Simulation summary

the loss of one H atom from adsorbed HCOOH to the Rh(111) surface, leaving COOH* and H*, at a fluorine precoverage of 9.9 atoms per nm² (1.01 nm² cell) was studied in r2SCAN+rVV10//rev-vdW-DF2 (remark: the same calculation in rev-vdW-DF2 missed its lab check on clean surfaces' barriers; the barrier may be too high, as the path starts above the reactants' lowest state; any barrier to entering the layer is left out; the slab's lower magnetic state isn't used), where its E_TS − E(gas-phase reactant) equals -0.59 eV. Within optB88-vdW//rev-vdW-DF2, the reaction Si2H6* → SiH3SiH2* + H* on Ni-terminated δ-Ni2Si(100) (axes b < a < c) precovered with 2.9 CH2CHCH2 per nm² (1.05 nm² cell) (remark: the same calculation in rev-vdW-DF2 missed its lab check on clean surfaces' barriers; the layer rearranges into a higher form than its reference, and a lower one may exist) is found to have an E_TS − E(gas-phase reactant) of -1.50 eV and a ΔE_TS relative to the clean surface (gas-phase reference for both) of 1.17 eV. Within RPBE//rev-vdW-DF2, the dissociation of adsorbed HCOOH into adsorbed CHOH and O on the Ir(211) surface precovered with 1.6 MeCp ligands per nm² (1.82 nm² cell) (remark: any barrier to entering the layer is left out) is found to have an E_TS − E(gas-phase reactant) of 0.28 eV. Within r2SCAN+rVV10//rev-vdW-DF2, SiHCl3(ads) → SiHCl2(ads) + Cl(ads) on Si-terminated tetragonal MoSi2(112), PF3-precovered at 4.0 nm⁻² (1.24 nm² cell) (remark: the same calculation in rev-vdW-DF2 missed its lab check on clean surfaces' barriers; the layer has a lower arrangement that the search missed; the search may have missed a lower arrangement of the layer; any barrier to entering the layer is left out; only an estimate, as no saddle converged) is found to have an E_TS − E(gas-phase reactant) of 0.21 eV. Within optB88-vdW//rev-vdW-DF2, the surface reaction Ru(CH2CHCHCH2)(CO)3_ads → Ru(CO)3_ads + CH2CHCHCH2_ads on Ru(0001) with an O precoverage of 10.1 × 10¹⁴ atoms/cm² (1.59 nm² cell) (remark: the same calculation in rev-vdW-DF2 missed its lab check on clean surfaces' barriers; the barrier may be too high, as the path starts above the reactants' lowest state; only an estimate, as no saddle converged) is found to have an E_TS − E(gas-phase reactant) of -1.00 eV and a ΔE_TS relative to the clean surface (gas-phase reference for both) of 2.72 eV. Within optB88-vdW//rev-vdW-DF2, Si2H6* → SiH3SiH2* + H* over Si-terminated NbSi2(10-12) in the presence of 3.9 N(CH3)2 per nm² (1.53 nm² cell) (remark: the same calculation in rev-vdW-DF2 missed its lab check on clean surfaces' barriers; the layer rearranges into a higher form than its reference, and a lower one may exist) is found to have an E_TS − E(gas-phase reactant) of -0.20 eV and a ΔE_TS relative to the clean surface (gas-phase reference for both) of 0.60 eV. Within r2SCAN+rVV10//rev-vdW-DF2, the splitting of surface-bound SiH3CH3 into surface-bound SiH2CH3 and H on the Co/Si-terminated (100) face of CoSi already carrying 6.8 CH3 adsorbates per square nanometer (1.17 nm² cell) (remark: the same calculation in rev-vdW-DF2 missed its lab check on clean surfaces' barriers; the layer rearranges into a higher form than its reference, and a lower one may exist; any barrier to entering the layer is left out; the slab's lower magnetic state isn't used) is found to have an E_TS − E(gas-phase reactant) of -0.33 eV. the reaction Pt(CH3)2(CO)2* → Pt(CH3)2(CO)* + CO* on Si-terminated PtSi(011) (axes b < a < c) precovered with 17.7 Pt per nm² (1.58 nm² cell) was studied in RPBE//rev-vdW-DF2, where its E_TS − E(gas-phase reactant) equals -0.69 eV. Within rev-vdW-DF2, the reaction MoOCl4* → MoOCl3* + Cl* on Si-terminated Mo3Si(110) precovered with 17.7 Mo per nm² (1.35 nm² cell) (remark: this method missed its lab check on clean surfaces' barriers) is found to have an E_TS − E(gas-phase reactant) of -7.63 eV and a ΔE_TS relative to the clean surface (gas-phase reference for both) of -4.22 eV. the reaction Ru(acac)2(CO)2* → Ru(CH3C(O)CC(CH3)O)(acac)(CO)2* + H* on Al-terminated RuAl(100) precovered with 22.3 Ru per nm² (1.61 nm² cell, acac: acetylacetonate) was studied in r2SCAN+rVV10//rev-vdW-DF2 (remark: the same calculation in rev-vdW-DF2 missed its lab check on clean surfaces' barriers; the program warned about an electronic state; the search may have missed a lower arrangement of the layer), where its E_TS − E(gas-phase reactant) equals -4.66 eV. the formation of Al(CH3)2* and H* from AlH(CH3)2* on the Al/Sc-terminated Al3Sc(111) slab at an initial coverage of 10.3 Sc* per nm² (1.16 nm² cell) was studied in r2SCAN+rVV10//rev-vdW-DF2 (remark: the same calculation in rev-vdW-DF2 missed its lab check on clean surfaces' barriers; may include the slab's own magnetism), where its E_TS − E(gas-phase reactant) equals -2.70 eV. the reaction IrCl(CO)3* → Ir(CO)3* + Cl* on Si-terminated IrSi(011) (axes b < a < c) precovered with 3.8 N(CH3)2 per nm² (1.57 nm² cell) was studied in rev-vdW-DF2 (remark: this method missed its lab check on clean surfaces' barriers; any barrier to entering the layer is left out), where its E_TS − E(gas-phase reactant) equals -2.25 eV. the reaction SiH3N(CH3)2* → SiH2N(CH3)2* + H* on Si-terminated C54-TiSi2(111) precovered with 3.9 (Cp) per nm² (1.82 nm² cell) was studied in rev-vdW-DF2 (remark: this method missed its lab check on clean surfaces' barriers; the layer has a lower arrangement that the search missed; getting through the layer probably has a higher barrier), where its E_TS − E(gas-phase reactant) equals 0.19 eV. Within RPBE//rev-vdW-DF2, the reaction (CH3)2NNH2* → CH3N(CH2)NH2* + H* on Mo(110) precovered with 3.6 PF3 per nm² (1.12 nm² cell) (remark: any barrier to entering the layer is left out) is found to have an E_TS − E(gas-phase reactant) of 0.02 eV. Within optB88-vdW//rev-vdW-DF2, the reaction RhCl(CO)2* → Rh(CO)2* + Cl* on Si-terminated MnP-type RhSi(011) (axes b < a < c) precovered with 7.6 CH3 per nm² (1.58 nm² cell) (remark: the same calculation in rev-vdW-DF2 missed its lab check on clean surfaces' barriers; the barrier may be too high, as the path starts above the reactants' lowest state; the layer rearranges into a higher form than its reference, and a lower one may exist; the search may have missed a lower arrangement of the layer) is found to have an E_TS − E(gas-phase reactant) of -1.29 eV and a ΔE_TS relative to the clean surface (gas-phase reference for both) of 2.07 eV. Within rev-vdW-DF2, the reaction Ni(acac)2* → Ni(acac)* + acac* on Ni/Si-terminated NiSi(111) precovered with 5.2 Cl per nm² (1.54 nm² cell, acac: acetylacetonate) (remark: this method missed its lab check on clean surfaces' barriers; the layer rearranges into a higher form than its reference, and a lower one may exist; the search may have missed a lower arrangement of the layer; a lower path may have been missed; any barrier to entering the layer is left out; the saddle is mainly another motion than the bond's breaking; DFT didn't follow the whole path) is found to have an E_TS − E(gas-phase reactant) of -0.84 eV. SiH2I2* dissociation into SiH2I* and I* on Si-terminated NiSi2(111) with 7.8 preadsorbed Cl atoms per nm² (1.15 nm² cell) was studied in RPBE//rev-vdW-DF2 (remark: the barrier may be too high, as the path starts above the reactants' lowest state; the surface itself rearranges; the layer rearranges into a higher form than its reference, and a lower one may exist), where its E_TS − E(gas-phase reactant) equals 4.37 eV and its ΔE_TS relative to the clean surface (gas-phase reference for both) equals 3.71 eV. SiH3CH3* → CH3* + SiH3* on Pt(111) was studied in rev-vdW-DF2 (remark: this method missed its lab check; it probably has a faster way to split; only an estimate, as no saddle converged; a reactant or product has no intact minimum), where its E_TS − E(gas-phase reactant) equals -0.19 eV. Al(CH3)2Cl* dissociation into Al(CH3)2* and Cl* on Al-terminated Al3Ti(110) with 8.6 preadsorbed Br atoms per nm² (1.4 nm² cell) was studied in optB88-vdW//rev-vdW-DF2 (remark: the same calculation in rev-vdW-DF2 missed its lab check on clean surfaces' barriers; the layer has a lower arrangement that the search missed; the surface itself rearranges; counts from the reactant's rearranged layer; the top may be too high, as its layer is in a higher form than the reactant's; may include a further rebuilding of the surface), where its E_TS − E(gas-phase reactant) equals 1.03 eV. Within RPBE//rev-vdW-DF2, the reaction Co(tmeda)Cl2* → CoCl2* + tmeda* on Si-terminated CoSi2(111) precovered with 5.4 CH3 per nm² (1.49 nm² cell, tmeda: tetramethylethylenediamine) (remark: the surface itself rearranges; any barrier to entering the layer is left out; DFT didn't follow the whole path) is found to have an E_TS − E(gas-phase reactant) of 1.23 eV. Cl loss from SiCl2I2* to give SiClI2* and Cl* on the Si-terminated (210) facet of HfSi (axis convention b < c < a) was studied in r2SCAN+rVV10//rev-vdW-DF2 (remark: the same calculation in rev-vdW-DF2 missed its lab check; it probably has a faster way to split), where its E_TS − E(gas-phase reactant) equals -1.96 eV. Within RPBE//rev-vdW-DF2, the reaction SiHCl3* → SiCl3* + H* on Si-terminated TaSi2(10-12) precovered with 17.7 Ta per nm² (1.53 nm² cell) (remark: the layer has a lower arrangement that the search missed; the surface itself rearranges; the path may rise further; only an estimate, as no saddle converged) is found to have an E_TS − E(gas-phase reactant) of 0.44 eV. Al(CH3)2Cl* dissociation into Al(CH3)2* and Cl* on Al-terminated Al3Ta(110) with 15.1 preadsorbed F atoms per nm² (1.4 nm² cell) was studied in optB88-vdW//rev-vdW-DF2 (remark: the same calculation in rev-vdW-DF2 missed its lab check on clean surfaces' barriers; the layer has a lower arrangement that the search missed; the surface itself rearranges; counts from the reactant's rearranged layer; the search may have missed a lower arrangement of the layer; may include a further rebuilding of the surface; any barrier to entering the layer is left out), where its E_TS − E(gas-phase reactant) equals -2.04 eV.